Simulation summary

compound, symmetry, system, lab value, method, result
HgSn4Se4 (mercury tin selenide), I-42m, -, -, r²SCAN, calculated density 5.26 g cm⁻³; energy relative to competing phases 73 meV per atom; cohesion energy 2.96 eV per atom
matlockite-type BaIF, P4/nmm, -, BaIF (P4/nmm): density = 5.45 g/cm³ (Eu-doped), r²SCAN, calculated density 5.34 g cm⁻³; energy relative to competing phases -65 meV per atom; cohesion energy 4.59 eV per atom
KMgRhF6 (potassium magnesium rhodium fluoride), R3, non-spin-polarized, -, rev-vdW-DF2, calculated density 3.17 g cm⁻³
MgIn2Se4 (magnesium indium selenide), Fd-3m, -, -, r²SCAN, calculated density 5.19 g cm⁻³; energy relative to competing phases 23 meV per atom; cohesion energy 3.29 eV per atom
SrPt2B (strontium platinum boride), P6222, -, -, r²SCAN, calculated density 11.64 g cm⁻³; energy relative to competing phases 42 meV per atom; cohesion energy 5.62 eV per atom; density of states at the Fermi level 0.48 per eV per atom
CsYTe2 (cesium yttrium telluride), P63/mmc, -, -, r2SCAN+rVV10, calculated density 5.11 g cm⁻³; energy relative to competing phases -89 meV per atom; cohesion energy 4.21 eV per atom
Zn2BrF3, P21, -, -, r²SCAN, calculated density 4.26 g cm⁻³; energy relative to competing phases 95 meV per atom; cohesion energy 3.26 eV per atom
BiSe (bismuth selenide), P4/nmm, -, "BiSe (hexagonal, P-3m1): density = 8.4 g/cm³", r2SCAN+rVV10, calculated density 8.42 g cm⁻³; cohesion energy 2.78 eV per atom; density of states at the Fermi level 0.70 per eV per atom